First-principles data

Task: estimate the HSE06 result for Tl2WCl4Br2 in #12 (remark: doubtful: the cells may be in different spin or electronic states, so their differences needn't come from the stated change).
Answer: DOS within ~0.4 eV of EF 0.572 states/eV per atom

Q: What does HSE06 give for PdAg8 in #139?
A: The DOS within ~0.4 eV of EF is 0.182 states/eV per atom.

Q: What does HSE12s give for neutral antisite Pd on the Nb sublattice (site 2 of 4) in Nb4IrPd3Si4 in #6 (24-site supercell)?
A: The DOS within ~0.4 eV of EF is 0.391 states/eV per atom.

Task: estimate the r²SCAN result for a neutral Se-on-Pd antisite in PdCu2Se4 in Imma (28-atom cell).
Answer: DOS within ~0.4 eV of EF 0.600 states/eV per atom

Task: estimate the r²SCAN result for HfV3C4 in #166.
Answer: DOS within ~0.4 eV of EF 0.452 states/eV per atom

Q: What does PBEsol give for a neutral N monovacancy (site 3 of 6) in Hf6ZrCN6 in #160 (56-site supercell)?
A: The DOS within ~0.4 eV of EF is 0.290 states/eV per atom.

Q: What does r²SCAN give for Fe6AlGaSi4 in #191?
A: The DOS within ~0.4 eV of EF is 0.436 states/eV per atom, the electron spin polarization in an energy window around EF is -29.69 %, the polycrystalline shear modulus in the Voigt-Reuss-Hill approximation is 102.2 GPa, the Hill-averaged Young's modulus is 249.8 GPa, the C11 is 323.4 GPa and the C12 is 86.79 GPa.

Task: estimate the r²SCAN+SOC result for neutral antisite Ag on the Pt sublattice in PtAu4Ag in #36 (36-site supercell).
Answer: DOS within ~0.4 eV of EF 0.333 states/eV per atom

Task: estimate the PBEsol result for a neutral Cu-on-Pd antisite (site 1 of 7) in Pd14CuBi in Amm2 (32-atom cell).
Answer: DOS within ~0.4 eV of EF 1.280 states/eV per atom

Task: estimate the HSE06+D3(BJ) result for neutral H at an interstitial site in Nb2Te in #129 (24-site supercell).
Answer: DOS within ~0.4 eV of EF 0.528 states/eV per atom

Task: estimate the vdW-DF2 result for Ti6Zn5CoN2 in #8 (dopants on nearby sites).
Answer: DOS within ~0.4 eV of EF 0.754 states/eV per atom

Q: What does r²SCAN give for an Al atom occupying a B lattice site (8-fold site) in CaW2B6 in #71 (site fraction 1/18)?
A: The DOS within ~0.4 eV of EF is 0.285 states/eV per atom.

Q: What does HSE06 give for neutral O at an interstitial site in Sr4CaAl9 in #166 (28-site supercell)?
A: The DOS within ~0.4 eV of EF is 0.332 states/eV per atom.

Task: estimate the LDA result for Fe6CoPt2Ni in #99.
Answer: DOS within ~0.4 eV of EF 1.082 states/eV per atom, electron spin polarization in an energy window around EF -29.81 % and largest local spin magnetic moment μ_spin 2.791 μ_B

Task: estimate the r²SCAN result for Nb3V3GeSi2 in P-62m.
Answer: DOS within ~0.4 eV of EF 0.384 states/eV per atom, electron spin polarization in an energy window around EF -10.63 % and largest local spin magnetic moment μ_spin 1.429 μ_B

Task: estimate the r²SCAN+SOC result for neutral H at an interstitial site in ScHf3Ir12 in #123 (32-site supercell).
Answer: DOS within ~0.4 eV of EF 0.724 states/eV per atom